Computed values

r2SCAN predicts that Al$_4$Ga$_3$N$_7$ [R3m] has a lattice constant a of 3.129 Å and a lattice constant c of 53.66 Å.